DFT results

[r2SCAN on HSE06 geometries] MgO (magnesium oxide), Ti dopant on a Mg site next to a N dopant on an O site, charge +2, spin 1/2, about C2v symmetry, nucleus: Ti with 5 O at 1.98 to 2.01 Å and 1 N at 2.00 Å, part of the defect, 2.0 Å from the atom with the most spin (remark: transition-metal guests' couplings missed their lab check; in a test radical the isotropic part was over 25% off the all-electron value): isotropic HFCC of titanium-47 = 6.97 MHz, ⁴⁷Ti anisotropic hyperfine coupling b (A∥ = a + 2b) = -0.18 MHz